Calculated properties

Sr2FeAuO6 (C2/m)
functional: r2SCAN+U
elastic shear modulus: 27.6 GPa
modulus of elasticity: 78.3 GPa
Poisson ratio (ν): 0.42
density: 7.06 g/cm3
incompressibility K: 160 GPa
A^U: 37

SrMg3Zn3 (P63/m)
functional: DFT-r2SCAN
elastic constant C11: 41.1 GPa
elastic constant C12: 28.1 GPa
elastic constant C13: 32.1 GPa
elastic constant C33: 85.7 GPa
elastic constant C44: 18.8 GPa

Fe2CoNi8 (C2/m)
functional: DFT-r2SCAN
bulk modulus B0: 212 GPa

CuAl5 (P4/mmm)
functional: DFT-r2SCAN
heat of formation: -0.06 eV per atom